First-principles data

## reduced-density amorphous InGaZnO4 (ρ = 4.75 g cm⁻³), O atom (neighbours Ga at 1.84 Å (which has 4 O), Ga at 1.88 Å (3 O), Ga at 1.94 Å (4 O); 2.72 Å from the defect) at an O vacancy (charge +1; the missing O was bonded to 2 In and 1 Ga; nearest metals Ga at 1.8 Å, In at 2.3 Å, In at 2.6 Å, Zn at 2.7 Å and Ga at 3.1 Å)
HSE06 on r2SCAN geometries results
remark: a learned potential made the glass; this form is never the stable one in HSE06
l = 0 component of the spin population in the atom's PAW augmentation sphere: 0.007 electrons
p spin population ρp inside the atom's PAW sphere: 0.051 electrons